[AM05] YAu3 [Pmmn]: density of states N(E) averaged over approximately EF ± 0.4 eV = 0.366 states/eV per atom
[mBEEF] Pt3Al [P4/mbm]: density of states N(E) averaged over approximately EF ± 0.4 eV = 0.521 states/eV per atom